According to LDA, Sn2Ge3Se2Te2S in Cm (remark: doubtful: it includes the strain energy of another functional's geometry) has an alloy formation enthalpy from the Cm parent compounds Sn2Ge3Se2Te3 and Sn2Ge3Se2S3 of 21.81 meV per atom.